- NS2 in P42nm, no. 102, at 2 GPa: MACE-MPA-0+D3(BJ) (machine-learned potential) atomic volume 17.8 Å³ per atom